tetragonal tin monoxide, Sb dopant on a Sn site (SbSn) by HSE (remark: further charges may be stable) → charge-state transition level (+/0) referenced to the VBM 0.30 eV, charge-state transition level (+/0) under the CBM 0.01 eV